Computed values

WC predicts that grattarolaite (Fe₃PO₇) (remark: not the ground state) has a net magnetization of 1.36 μB/atom.

HSE predicts that Ca₂LaTaO₆ in R3̄, rhombohedral has a C33 of 205.4 GPa, a C44 of 62.47 GPa, a VRH Poisson's ratio of 0.287, a longitudinal acoustic velocity (polycrystalline average) of 6.274 km/s, a transverse sound velocity v_t of the polycrystalline aggregate of 3.429 km/s and a Debye characteristic temperature from elastic data of 467.6 K.